Calculated properties

According to r2SCAN meta-GGA, HfFeP (space group P-62m) has a normalized volume derivative of the magnetic moment, (V/M)(dM/dV) of 1.53 and a bulk modulus of 184 GPa.
At the r²SCAN+rVV10 level, Bi(HSeO₃)(SeO₃) (space group Cmc2₁) shows a principal component of the electric field gradient at the bismuth site of -40.9 ×10²¹ V/m², a bismuth electric field gradient (EFG) asymmetry parameter of 0.13, an unsigned quadrupole coupling constant (QCC) of Bi of 417 MHz, a highest NQR transition frequency for Bi of 69.4 MHz, a principal component of the electric field gradient at the hydrogen site of 4.10 ×10²¹ V/m² and a hydrogen electric field gradient (EFG) asymmetry parameter of 0.11.
According to r2SCAN meta-GGA, ordered W₀.₇₅Mo₀.₂₅ (space group P4/mmm) has an ε2^inter(0.5 eV) of 28, an ε2^inter(0.75 eV) of 32, an ε2^inter(1 eV) of 22, an ε2^inter(1.25 eV) of 19, an ε2^inter(1.5 eV) of 20 and an ε2^inter(2 eV) of 25.
At the r²SCAN shifted to the HSE06 gap level, BaGaThN₃ (space group P2₁/m) shows a calculated E_onset − Eg of 0.68 eV, an optical absorption edge at 10 μm⁻¹ (direct transitions only) of 3.70 eV, a 589 nm absorption coefficient due to k-conserving transitions of 0.00 per μm and a theoretical maximum power conversion efficiency of a 0.5 μm thick solar cell from direct absorption of 5.9 %.
At the r2SCAN meta-GGA level, layered alpha-lithium aluminate shows a Pugh's ratio B/G of 1.35, a longitudinal elastic wave velocity (vl) of 9.52 km/s, a shear wave velocity of 5.80 km/s, a Debye sound velocity vD of 6.41 km/s, a T_Debye of 954 K and a lower limit of lattice thermal conductivity of 2.9 W/m-K. Measurements on LiAlO2 (phase not stated) find a Debye temperature of 676 K (calorimetric, low-temperature heat capacity).
At the r2SCAN meta-GGA level, SrMgCuSn₂ (space group I-4m2) shows an elastic tensor component C11 of 88.0 GPa, an elastic tensor component C12 of 30.2 GPa, an elastic tensor component C13 of 30.7 GPa, an elastic tensor component C33 of 102 GPa, an elastic tensor component C44 of 29.0 GPa and an elastic tensor component C66 of 24.3 GPa.
At the r2SCAN meta-GGA level, HfNb₅C₄ (space group C2/m) (remark: metallic, and in good metals electrons carry most of the heat) shows a Pugh's ratio B/G of 2.02, a longitudinal elastic wave velocity (vl) of 6.73 km/s, a shear wave velocity of 3.68 km/s, a Debye sound velocity vD of 4.10 km/s, a T_Debye of 514 K and a lower limit of lattice thermal conductivity of 1.4 W/m-K.
At the r2SCAN meta-GGA level, Ba₃Co₄Ge₄ (space group I-43m) shows an ε2^inter(3 eV) of 10 and an ε2^inter(5 eV) of 7.5.
At the r²SCAN+rVV10 level, C₁₄H₁₂O₈S₄ (space group P-1) shows an E above hull of 278 meV atom⁻¹, a cohesive energy (E_coh) of 4.84 eV/atom and a crystallographic density Dx of 1.76 g/cc.
According to r²SCAN+U, Sr₂YPuO₆ (space group P2₁/c) has a volume of 15.2 Å^3/atom.
According to r²SCAN+rVV10, KSnBi (space group P6₃mc) has a principal component of the electric field gradient at the bismuth site of -24.9 ×10²¹ V/m², a bismuth electric field gradient (EFG) asymmetry parameter of 0.00, an unsigned quadrupole coupling constant (QCC) of Bi of 254 MHz and a highest NQR transition frequency for Bi of 42.3 MHz.
At the r²SCAN+rVV10 level, CsAuBr₂F (space group I4/mmm) shows a calculated E_gap of 0.19 eV.
According to r2SCAN meta-GGA, SrGdFe₄C₄ (space group P4/mmm) has an unsigned quadrupole coupling constant (QCC) of Gd of 488 MHz, a highest NQR transition frequency for Gd of 244 MHz, a principal component of the electric field gradient at the iron site of 4.99 ×10²¹ V/m² and an iron electric field gradient (EFG) asymmetry parameter of 0.09.
According to HSE06 hybrid DFT, Ba₃Ge₄P₆ (space group P2₁/m) has a calculated E_gap of 1.12 eV.
At the r2SCAN meta-GGA level, Zr4Ni3Pt (space group Pmm2) shows an average volume of zirconium atoms by Bader partitioning of 14.4 Å3, an average volume of nickel atoms by Bader partitioning of 18.8 Å3 and an average volume of platinum atoms by Bader partitioning of 24.4 Å3.
According to r2SCAN meta-GGA, Na₂Mn₂As₂O (space group I4/mmm) has a calculated E_gap of 0.00 eV.
According to r2SCAN meta-GGA, Hf₃Ge₂P (space group Immm) has an ε2^inter(0.5 eV) of 26, an ε2^inter(0.75 eV) of 18, an ε2^inter(1 eV) of 13, an ε2^inter(1.25 eV) of 13, an ε2^inter(1.5 eV) of 14 and an ε2^inter(2 eV) of 17.
According to r²SCAN+U+rVV10, KYCrCl₆ (space group C2/c) has a mh at 16° to [100] of 45 m_e.
According to r2SCAN meta-GGA, LaInSn₂ (space group P4/mmm) has a bare Drude plasma energy of 6.16 eV, an unscreened plasma energy (minimum over polarisation directions) of 5.86 eV, an energy of the lowest-lying plasmon of 12.96 eV, a plasmonic FOM (−Re ε/Im ε) at 633 nm of 0.90, an opaque-surface solar absorptance α_sol of 26 % and a daylight transmission at 10 nm thickness of 23 %.
At the r²SCAN shifted to the HSE06 gap level, potassium 5-azidotetrazolate (space group P2₁/c) shows a refractive index n (λ → ∞) of 1.72, a high-frequency relative permittivity of 2.96, an optical constant n at 589 nm of 1.76, an optical birefringence (λ → ∞) of 0.595, a 589 nm birefringence of 0.654 and an Abbe number of 26.
At the r2SCAN meta-GGA level, SrMg₇Al₅ (space group Imm2) shows an energy width ΔE of the hyperbolic window of 0.00 eV and an average interband ε₂ between 800 and 2500 nm of 72.
At the r2SCAN meta-GGA level, Tl3Cd2F7 (space group I4/mmm) shows an E above hull of 18 meV atom⁻¹, a cohesive energy (E_coh) of 3.39 eV/atom, a crystallographic density Dx of 7.40 g/cc and a ΔHf (incl. SOC) of -2.128 eV/atom.
According to r2SCAN meta-GGA, NaHgRhF₆ (space group P-31c) has a Rh–F nearest-neighbor distance of 1.98 Å, a Na–F nearest-neighbor distance of 2.24 Å and a Hg–F nearest-neighbor distance of 2.32 Å.
At the r2SCAN meta-GGA level, ordered MgGa₃.₇₅Al₀.₂₅ (space group P4/mmm) shows a Ga 4s partial density of states at the Fermi level per eV per Ga atom of 0.11, a Ga 4p partial density of states at the Fermi level per eV per Ga atom of 0.29 and an Al 3p partial density of states at the Fermi level per eV per Al atom of 0.23.